Within PBEsol, Ru1 V2(10-11) (No. 164) (t_film = 10.7 Å) is found to have a work function of 4.03 eV.
A neutral Se monovacancy (site 2 of 3) in Ga4 S1 Se3 (No. 12) (32 atoms per supercell) was studied in r2SCAN0, where its calculated max. energy gap near EF equals 1.710 eV and its calculated E_LUMO − E_HOMO equals 1.710 eV.
S1 Se4 Te3 Zn8 (No. 160) was studied in Stillinger-Weber (force field), where its bulk modulus equals 81 GPa.
A (111) film of YbPb3 (about 8 Å thick, with In for the outermost Pb) was studied in HSE06 (remark: doubtful), where its near-Fermi-level density of states (DOS, window half-width ≈ 0.2 eV) equals 0.492 states/eV per atom.
Within PBEsol, Sc2CSe (R3m) is found to have a calculated direct band gap of 0.652 eV.
Within r2SCAN+D3(BJ), Ag2 Cu1 Mg1(100) (No. 139) (t_film = 6.0 Å) is found to have a work function of 4.15 eV.
The (100) surface of AuAl (Pnma) (12.4 Å film) was studied in v2-sregTM, where its work function equals 4.44 eV.
Within r2SCAN+SOC, Ir3 Pt1(100) (No. 139) (t_film = 5.8 Å) is found to have a calculated energy band gap of 0.00 eV.
Pt1 Si2 Ti1(010) (No. 31) (t_film = 16.7 Å) was studied in HSE06 (remark: doubtful: it includes the strain energy of another functional's geometry), where its E_surf equals 1.64 J/m².
Within r2SCAN+SOC, neutral B at an interstitial site in Ga3 Ge1 Pd4 (No. 146) (32 atoms per supercell) is found to have a near-Fermi-level density of states (DOS, window half-width ≈ 0.4 eV) of 0.281 states/eV per atom.
A Sb-for-Te substitution in Cs1 Rb1 Se1 Te1 (No. 156) (site fraction 1/9) was studied in HSE06 (remark: doubtful: the k-points may have missed a band edge, or a crossing of bands), where its calculated max. energy gap near EF equals 0.907 eV and its calculated E_LUMO − E_HOMO equals 0.907 eV.
Hg1 S1 Se1 Te2 Zn3 (No. 42) was studied in PET-OMat-S (machine-learned potential), where its Hill shear modulus equals 21.91 GPa, its Young's modulus (Voigt–Reuss–Hill average) equals 56.80 GPa, its ω_max(Γ) of the simulation cell equals 272.4 cm⁻¹, its enthalpy of mixing ΔH_mix from the P-4m2 end members Zn4SSeTe2 and Hg4SSeTe2 equals 7.044 meV atom⁻¹, its Hill-averaged Poisson ratio equals 0.296 and its longitudinal sound speed in the polycrystalline material equals 3.606 km/s.
C2 Ge1 Ti4 Zn1 (No. 187) was studied in PET-MAD-S 1.6 (machine-learned potential), where its mean atomic volume equals 13.4 Å³ per atom.
Within r²SCAN, Al1 In2 N4 Sc1 (No. 166) is found to have an a of 3.174 Å and a unit-cell edge length c of 31.04 Å.
A neutral Cl vacancy (4-fold site) in Cs2AgCl7 (C2/m) (30-atom cell) was studied in HSE06, where its net spin magnetic moment per cell equals 1 μB.
Within HSE06, the (101) surface of Sc2TiZn3 (P4/mmm) (12.3 Å film) is found to have a work function of 3.61 eV.
Fe1 Hf3 Sn2 Zr3 (No. 189) was studied in r²SCAN, where its formation enthalpy equals -0.31 eV atom⁻¹.
Within PBEsol, a Fe-for-Cu substitution in Cu1 Hf4 Rh1 (No. 123) (site fraction 1/4) is found to have a near-Fermi-level density of states (DOS, window half-width ≈ 0.4 eV) of 0.821 states/eV per atom.
Within PBEsol, N substituting for O (next to 1 H and 1 P) in ferroelectric RbH2PO4 (Fdd2) (1 in 16) (remark: doubtful: the cell isn't fully relaxed) is found to have a substitutional energy of 4.82 eV.
Within r2SCAN+rVV10, Sc2CF2 (P-3m1) (remark: doubtful) is found to have a hole effective mass mh* harmonically averaged over directions of 1.094 m0.
Ca3 O8 V2 (No. 166) was studied in HLE17, where its median optical excitation energy equals 7.055 eV.
Within r2SCAN+rVV10, Ca1 Sc4 Zn5(110) (No. 123) (t_film = 9.5 Å) is found to have a near-Fermi-level density of states (DOS, window half-width ≈ 0.2 eV) of 0.894 states/eV per atom.
Within PBEsol, a neutral O vacancy in SrB2NbO6 (R-3) (30-atom cell) is found to have a near-Fermi-level density of states (DOS, window half-width ≈ 0.4 eV) of 0.371 states/eV per atom.
Within GFN1-xTB (tight binding), a neutral Nb monovacancy (site 3 of 4) in Mo1 Nb4 S10 (No. 160) (45 atoms per supercell) is found to have a near-Fermi-level density of states (DOS, window half-width ≈ 0.4 eV) of 0.663 states/eV per atom.